First-principles data

Q: What does r²SCAN give for a (001) slab of monoclinic Sr<sub>3</sub>Au<sub>2</sub>Ga<sub>4</sub> (C2/m, #12) (film thickness 16.9 Å)?
A: The N(E) within ~0.2 eV of E<sub>F</sub> is 0.453 states/eV per atom.

Task: estimate the GGA-PBEsol result for a (010)-oriented film of Pd<sub>3</sub>Te<sub>2</sub> (ca. 11 Å thick, outermost tellurium exchanged for selenium).
Answer: N(E) within ~0.2 eV of E<sub>F</sub> 0.613 states/eV per atom

Q: What does HSE give for a (110) slab of monoclinic V<sub>9</sub>Mo<sub>2</sub> (C2/m, #12) (film thickness 11.9 Å)?
A: The N(E) within ~0.2 eV of E<sub>F</sub> is 0.892 states/eV per atom.

Q: What does r²SCAN give for rhombohedral BiAs<sub>3</sub> (R-3m, #166) (remark: doubtful: it relaxed to a cell whose proportions differ from the given one's by over 8%)?
A: The N(E) within ~0.2 eV of E<sub>F</sub> is 0.112 states/eV per atom.

Task: estimate the r²SCAN result for the (100) surface of Y2ZnSn (P21/m) (11.2 Å film).
Answer: N(E) within ~0.2 eV of E<sub>F</sub> 0.961 states/eV per atom

Q: What does r²SCAN+SOC give for the (010) surface of Ba2SrPd (Immm) (9.1 Å film)?
A: The N(E) within ~0.2 eV of E<sub>F</sub> is 1.066 states/eV per atom.

Task: estimate the HSE result for a (010) slab of orthorhombic TiAl<sub>5</sub> (Cmmm, #65) (film thickness 12.5 Å).
Answer: N(E) within ~0.2 eV of E<sub>F</sub> 0.393 states/eV per atom

Q: What does r²SCAN give for a (110) slab of tetragonal Ba<sub>4</sub>SrAu<sub>5</sub> (P4/mmm, #123) (film thickness 8.3 Å)?
A: The N(E) within ~0.2 eV of E<sub>F</sub> is 0.850 states/eV per atom.

Q: What does GGA-PBEsol give for a (110)-oriented film of HfAgCuIn (ca. 14 Å thick, outermost silver exchanged for palladium)?
A: The N(E) within ~0.2 eV of E<sub>F</sub> is 0.427 states/eV per atom.

Q: What does GGA-PBEsol give for a (110) slab of orthorhombic Ti<sub>3</sub>Mo (Imma, #74) (film thickness 4.5 Å)?
A: The N(E) within ~0.2 eV of E<sub>F</sub> is 1.421 states/eV per atom.

Task: estimate the HSE12s result for a (001) slab of monoclinic CeRuSn (C2/m, #12) (film thickness 19.2 Å).
Answer: N(E) within ~0.2 eV of E<sub>F</sub> 0.392 states/eV per atom

Task: estimate the optPBE-vdW result for CsCl-type TmAu (Pm-3m).
Answer: N(E) within ~0.2 eV of E<sub>F</sub> 4.073 states/eV per atom, mean Fermi speed 1.112 10⁵ m/s, electron spin polarization in an energy window around E<sub>F</sub> -84.63 % and max. atomic spin moment m<sub>s</sub> 1.308 Bohr magnetons

Task: estimate the r²SCAN result for a (11-20) slab of hexagonal La<sub>2</sub>PdAgGe<sub>2</sub> (P-6m2, #187) (film thickness 11.0 Å).
Answer: N(E) within ~0.2 eV of E<sub>F</sub> 0.679 states/eV per atom

Task: estimate the HISS result for the (100) surface of TiMn2Ga5 (I4/mmm) (3.8 Å film).
Answer: N(E) within ~0.2 eV of E<sub>F</sub> 0.468 states/eV per atom, electron spin polarization in an energy window around E<sub>F</sub> -35.05 % and max. atomic spin moment m<sub>s</sub> 4.231 Bohr magnetons

Q: What does LDA give for a (110) slab of tetragonal NbRu<sub>2</sub>Fe (P4/mmm, #123) (film thickness 6.6 Å)?
A: The N(E) within ~0.2 eV of E<sub>F</sub> is 1.130 states/eV per atom, the electron spin polarization in an energy window around E<sub>F</sub> is -7.69 % and the max. atomic spin moment m<sub>s</sub> is 2.727 Bohr magnetons.

Task: estimate the GGA-PBEsol result for a (110) film of MgYAuAg (about 7 Å thick, with Hg for the outermost Ag).
Answer: N(E) within ~0.2 eV of E<sub>F</sub> 0.771 states/eV per atom

Q: What does r²SCAN give for a (11-20) slab of rhombohedral Bi<sub>2</sub>AsSe (R-3m, #166) (film thickness 10.2 Å)?
A: The N(E) within ~0.2 eV of E<sub>F</sub> is 0.195 states/eV per atom.

Task: estimate the r²SCAN result for a (010)-oriented film of Cs<sub>4</sub>RuO<sub>4</sub> (thickness t ≈ 13 Å (ordered-cell indices), S substitution at the outermost O sites).
Answer: N(E) within ~0.2 eV of E<sub>F</sub> 0.298 states/eV per atom and electron spin polarization in an energy window around E<sub>F</sub> -2.28 %

Task: estimate the GGA-PBEsol result for a (100) slab of tetragonal ThRh<sub>2</sub>B<sub>2</sub>C (I4/mmm, #139) (film thickness 3.8 Å) (remark: doubtful).
Answer: N(E) within ~0.2 eV of E<sub>F</sub> 0.414 states/eV per atom

Q: What does optB88-vdW give for a (10-11) slab of hexagonal aluminium diboride (AlB<sub>2</sub>) (P6/mmm, #191) (film thickness 6.1 Å)?
A: The N(E) within ~0.2 eV of E<sub>F</sub> is 0.279 states/eV per atom.

Task: estimate the rMS-RPBEl result for a (110) slab of tetragonal Zr<sub>5</sub>MoRh<sub>4</sub> (P4/mmm, #123) (film thickness 9.3 Å) (remark: doubtful).
Answer: N(E) within ~0.2 eV of E<sub>F</sub> 0.752 states/eV per atom

Task: estimate the HSE result for a (010) film of HfZr3Nb (about 14 Å thick (on the ordered crystal's own axes), with Ta for the outermost Zr).
Answer: N(E) within ~0.2 eV of E<sub>F</sub> 0.932 states/eV per atom

Q: What does GGA-PBEsol give for a (11-20) slab of rhombohedral Co<sub>2</sub>PdNi<sub>4</sub> (R-3m, #166) (film thickness 5.0 Å)?
A: The N(E) within ~0.2 eV of E<sub>F</sub> is 1.554 states/eV per atom, the electron spin polarization in an energy window around E<sub>F</sub> is -79.10 % and the max. atomic spin moment m<sub>s</sub> is 1.981 Bohr magnetons.

Q: What does AM05 give for the (100) surface of La2Ag2O5 (C2/m) (12.3 Å film)?
A: The N(E) within ~0.2 eV of E<sub>F</sub> is 0.311 states/eV per atom.

Q: What does r²SCAN give for the (110) surface of Y5NiAu4 (P4/mmm) (5.0 Å film)?
A: The N(E) within ~0.2 eV of E<sub>F</sub> is 0.950 states/eV per atom.

Q: What does BLYP give for a (110) slab of monoclinic MgHf<sub>2</sub>S<sub>4</sub> (C2/m, #12) (film thickness 10.2 Å)?
A: The N(E) within ~0.2 eV of E<sub>F</sub> is 0.390 states/eV per atom.

Q: What does MS-PBEl give for a (100) slab of orthorhombic Ca<sub>2</sub>In<sub>3</sub> (Fdd2, #43) (film thickness 5.4 Å)?
A: The N(E) within ~0.2 eV of E<sub>F</sub> is 0.594 states/eV per atom.

Task: estimate the GAM result for a (11-20) slab of hexagonal LaZnSi (P-6m2, #187) (film thickness 23.0 Å).
Answer: N(E) within ~0.2 eV of E<sub>F</sub> 0.851 states/eV per atom

Task: estimate the LDA result for a (10-10) slab of rhombohedral InTeS<sub>2</sub> (R-3m, #166) (film thickness 5.4 Å) (remark: doubtful).
Answer: N(E) within ~0.2 eV of E<sub>F</sub> 0.482 states/eV per atom

Q: What does r²SCAN+SOC give for Ti3Ir (Fm-3m)?
A: The N(E) within ~0.2 eV of E<sub>F</sub> is 1.482 states/eV per atom and the mean Fermi speed is 3.011 10⁵ m/s.

Task: estimate the LDA result for a (001) slab of tetragonal Ti<sub>2</sub>Mo (I4/mmm, #139) (film thickness 9.4 Å).
Answer: N(E) within ~0.2 eV of E<sub>F</sub> 1.486 states/eV per atom

Q: What does HSEsol give for a (110)-oriented film of Ir<sub>2</sub>CoGe<sub>4</sub> (thickness t ≈ 10 Å (ordered-cell indices), Si substitution at the outermost Ge sites)?
A: The N(E) within ~0.2 eV of E<sub>F</sub> is 0.384 states/eV per atom.